Crystal & Space group & Functional & Result & experiment \\
\hline
Fe$_2$VO$_5$ & C2/c & PBE+U & E(lowest non-altermagnetic order) − E(lowest altermagnetic order) 60.1 meV per magnetic atom; average altermagnetic spin splitting 0.111 eV; largest altermagnetic band splitting 0.44 eV & - \\
Rb$_2$Te (dirubidium telluride) & P6$_3$/mmc & r2SCAN+rVV10 & mass density 4.00 g/cm3; energy relative to competing phases 10 meV per atom; atomisation energy per atom 2.58 eV per atom & Rb2Te (phase not stated): density 3.62 g/cm³ (pycnometric) \\
Ba$_3$Lu$_2$O$_5$Cl$_2$ & I4/mmm & HSE06 hybrid DFT & theoretical E$_g$^dir 5.18 eV; mass density 6.42 g/cm3; energy relative to competing phases -19 meV per atom & - \\
CaEuAs$_2$ & P-6m2 & r2SCAN meta-GGA & maximum local magnetic moment 6.70 μ_B; saturation magnetisation μ_0M_s 0.72 T; abs(P(E$_F$)) 83 %; energy gain of the FM state over the most stable alternative spin configuration 0.0 meV per magnetic atom & - \\